DFT results

Within DD-PBE0, BaTa6O16 (Amm2) is found to have a calculated widest gap near the Fermi level of 4.058 eV and a calculated gap between filled and empty levels of 4.058 eV.